2H-S2Ta (P63/mmc, #194) / LDA (remark: doubtful: it includes the strain energy of another functional's geometry) / energy relative to the Fmm2 structure: -2.13 meV/atom